Relaxed structures from a DFT study of Rh(CH2CHCH2)(CH2CHCH) adsorbed on Al/Rh-terminated RhAl(110) precovered with 11.9 Al per nm²

They can include metastable forms and reference structures, such as a clean host or a free molecule. Learned potentials proposed many of the starting structures, and made any amorphous part.

A slab (Al44C6H9Rh33), relaxed in rev-vdW-DF2 with the first 32 atoms held:
92
Lattice="10.3569 0 0 -3.4523 9.7646 0 0 0 25" pbc="T T F"
Rh 0.863 1.221 6
Al 3.452 1.221 6
Rh 6.042 1.221 6
Al 8.631 1.221 6
Al 0 3.662 6
Rh 2.589 3.662 6
Al 5.178 3.662 6
Rh 7.768 3.662 6
Rh -0.863 6.103 6
Al 1.726 6.103 6
Rh 4.315 6.103 6
Al 6.905 6.103 6
Al -1.726 8.544 6
Rh 0.863 8.544 6
Al 3.452 8.544 6
Rh 6.042 8.544 6
Al 0 0 8.114
Rh 2.589 0 8.114
Al 5.178 0 8.114
Rh 7.768 0 8.114
Rh -0.863 2.441 8.114
Al 1.726 2.441 8.114
Rh 4.315 2.441 8.114
Al 6.905 2.441 8.114
Al -1.726 4.882 8.114
Rh 0.863 4.882 8.114
Al 3.452 4.882 8.114
Rh 6.042 4.882 8.114
Rh -2.589 7.324 8.114
Al 0 7.324 8.114
Rh 2.589 7.324 8.114
Al 5.179 7.324 8.114
Rh 0.873 1.211 10.22
Al 3.447 1.216 10.186
Rh 6.041 1.224 10.192
Al 8.637 1.222 10.203
Rh 2.545 3.694 10.216
Al 5.173 3.683 10.178
Rh 7.764 3.659 10.209
Rh -0.861 6.093 10.246
Rh 4.299 6.116 10.226
Rh 0.877 8.539 10.224
Al 3.462 8.549 10.213
Rh 6.074 8.52 10.226
Al -0.004 3.671 10.257
Al 1.714 6.102 10.268
Al 6.911 6.107 10.253
Al -1.722 8.52 10.253
Rh 4.278 2.477 12.195
Rh 9.468 2.426 12.329
Rh 6.018 4.856 12.307
Rh -0.821 9.76 12.333
Rh 4.363 9.755 12.272
Al 0.035 0.01 12.376
Al 5.207 0.068 12.402
Al 1.675 2.42 12.363
Al 6.872 2.415 12.387
Al 8.583 4.831 12.377
Al 3.454 4.927 12.394
Al 0.006 7.331 12.352
Al 5.172 7.3 12.423
Rh 2.587 7.404 12.384
Rh 0.845 4.915 12.528
Rh -2.566 7.315 12.489
Al 3.507 1.365 14.31
Al 8.582 1.219 14.445
Al 5.116 3.648 14.408
Al 1.957 6.261 14.417
Al 3.421 8.76 14.447
Al 6.616 5.897 14.543
Al -1.558 8.694 14.464
Al -0.184 3.399 14.574
Al 2.456 3.669 14.75
Al -1.147 5.837 14.896
Al 6.135 8.476 14.926
Rh 0.922 9.072 15.244
Al 6.086 1.355 15.501
C -0.51 7.431 16.002
C 1.744 6.249 16.402
C 0.766 7.353 16.66
H -1.275 7.848 16.685
H 1.373 5.293 16.823
H 2.721 6.46 16.867
H 3.341 1.425 17.018
C 3.855 0.462 17.131
C 5.194 0.559 17.64
C 5.972 1.725 17.634
H 5.477 2.7 17.628
H -0.249 9.482 17.594
H 0.81 7.777 17.675
H 2.225 9.392 17.954
H 6.972 1.699 18.067

A slab (Al44C6H9Rh33), relaxed in rev-vdW-DF2 with the first 32 atoms held:
92
Lattice="10.3569 0 0 -3.4523 9.7646 0 0 0 25" pbc="T T F"
Rh 0.863 1.221 6
Al 3.452 1.221 6
Rh 6.042 1.221 6
Al 8.631 1.221 6
Al 0 3.662 6
Rh 2.589 3.662 6
Al 5.178 3.662 6
Rh 7.768 3.662 6
Rh -0.863 6.103 6
Al 1.726 6.103 6
Rh 4.315 6.103 6
Al 6.905 6.103 6
Al -1.726 8.544 6
Rh 0.863 8.544 6
Al 3.452 8.544 6
Rh 6.042 8.544 6
Al 0 0 8.114
Rh 2.589 0 8.114
Al 5.178 0 8.114
Rh 7.768 0 8.114
Rh -0.863 2.441 8.114
Al 1.726 2.441 8.114
Rh 4.315 2.441 8.114
Al 6.905 2.441 8.114
Al -1.726 4.882 8.114
Rh 0.863 4.882 8.114
Al 3.452 4.882 8.114
Rh 6.042 4.882 8.114
Rh -2.589 7.324 8.114
Al 0 7.324 8.114
Rh 2.589 7.324 8.114
Al 5.179 7.324 8.114
Rh 0.843 1.23 10.206
Al 3.443 1.215 10.199
Rh 6.043 1.226 10.205
Al 8.624 1.221 10.225
Rh 2.572 3.671 10.24
Al 5.185 3.664 10.217
Rh 7.775 3.652 10.218
Rh -0.841 6.103 10.232
Rh 4.326 6.098 10.193
Al 6.92 6.115 10.243
Al -1.741 8.528 10.248
Rh 0.86 8.544 10.194
Al 3.448 8.549 10.207
Rh 6.05 8.533 10.24
Al 0.016 3.664 10.26
Al 1.727 6.089 10.251
Rh 2.568 0.016 12.283
Rh 7.732 0.033 12.316
Rh 4.332 2.422 12.271
Al -1.697 4.883 12.259
Rh 6.067 4.879 12.323
Rh 2.604 7.34 12.285
Al 0.043 7.397 12.348
Al 1.682 2.404 12.404
Rh 9.475 2.418 12.382
Al 3.504 4.929 12.361
Al 5.165 7.292 12.369
Al 1.698 9.744 12.401
Al 6.908 9.751 12.362
Al 6.914 2.456 12.479
Rh 0.885 4.85 12.534
Rh 7.752 7.28 12.477
Al 8.679 1.098 14.397
Al 5.117 3.591 14.367
Al 3.309 1.251 14.453
Al -0.553 3.744 14.519
Al 1.923 6.37 14.526
Al 3.648 8.393 14.47
Al -1.662 8.859 14.533
Al 7.212 5.322 14.558
Al 2.47 3.761 14.672
Al -0.722 6.418 14.738
Al 6.296 7.887 14.833
Al 5.894 1.016 14.997
Rh 7.173 3.096 15.655
C 8.607 1.383 16.337
H 5.224 5.996 16.313
C 6.316 6.163 16.331
C -0.071 3.287 16.438
H 0.84 2.663 16.53
H 8.018 0.703 16.968
C 9.114 2.516 16.963
H 0.106 4.211 17.011
C 7.002 4.957 16.96
H 6.522 7.042 16.975
H 5.189 3.866 17.437
H 8.004 5.153 17.352
C 6.281 3.855 17.476
H 8.851 2.692 18.018
H 6.707 3.266 18.291

A slab (Al44C6H9Rh33), relaxed in rev-vdW-DF2 with the first 32 atoms held:
92
Lattice="10.3569 0 0 -3.4523 9.7646 0 0 0 25" pbc="T T F"
Rh 0.863 1.221 6
Al 3.452 1.221 6
Rh 6.042 1.221 6
Al 8.631 1.221 6
Al 0 3.662 6
Rh 2.589 3.662 6
Al 5.178 3.662 6
Rh 7.768 3.662 6
Rh -0.863 6.103 6
Al 1.726 6.103 6
Rh 4.315 6.103 6
Al 6.905 6.103 6
Al -1.726 8.544 6
Rh 0.863 8.544 6
Al 3.452 8.544 6
Rh 6.042 8.544 6
Al 0 0 8.114
Rh 2.589 0 8.114
Al 5.178 0 8.114
Rh 7.768 0 8.114
Rh -0.863 2.441 8.114
Al 1.726 2.441 8.114
Rh 4.315 2.441 8.114
Al 6.905 2.441 8.114
Al -1.726 4.882 8.114
Rh 0.863 4.882 8.114
Al 3.452 4.882 8.114
Rh 6.042 4.882 8.114
Rh -2.589 7.324 8.114
Al 0 7.324 8.114
Rh 2.589 7.324 8.114
Al 5.179 7.324 8.114
Rh 0.883 1.2 10.209
Al 3.465 1.219 10.229
Rh 6.043 1.226 10.213
Al 8.624 1.216 10.21
Al 0.009 3.666 10.24
Rh 2.577 3.679 10.247
Al 5.188 3.661 10.236
Rh 7.777 3.659 10.204
Rh -0.828 6.082 10.239
Rh 4.295 6.119 10.229
Al 6.9 6.094 10.193
Al -1.726 8.534 10.205
Rh 0.861 8.537 10.23
Al 3.452 8.562 10.233
Rh 6.018 8.561 10.193
Al 1.72 6.099 10.261
Rh 7.717 7.342 12.228
Al 5.174 0.033 12.349
Al 1.706 2.391 12.305
Rh 9.483 2.414 12.281
Rh 6.084 4.885 12.318
Rh 7.761 0.007 12.373
Rh 4.302 2.42 12.356
Al 6.904 2.45 12.428
Al -1.712 4.863 12.375
Al 3.525 4.92 12.355
Al -0.023 7.301 12.398
Al 5.172 7.313 12.394
Rh 2.574 7.381 12.379
Rh -0.859 9.72 12.378
Al 6.897 9.762 12.394
Rh 0.906 4.875 12.559
Al 3.285 1.201 14.341
Al 0.071 3.267 14.444
Al 7.039 5.997 14.447
Al -1.81 8.427 14.382
Al 3.366 8.689 14.449
Al 8.812 1.22 14.51
Al 5.242 3.886 14.501
Al 2.124 6.198 14.468
Al 2.637 3.736 14.655
Al -0.675 5.904 14.834
Rh 0.661 8.171 14.861
Al 5.981 8.431 15.041
Al 6.389 1.662 15.276
C 2.188 9.655 16.026
C 3.392 1.091 16.324
C 1.965 5.178 16.325
C 0.492 5.44 16.541
C 0.843 9.689 16.533
H 2.382 0.894 16.722
H 2.234 4.166 16.688
C 0.301 6.928 16.703
H 2.837 9.094 16.728
H 3.789 1.999 16.816
H 2.623 5.842 16.927
H -0.669 7.205 17.14
H -0.002 4.814 17.298
H 1.118 7.347 17.31
H 0.67 9.143 17.468
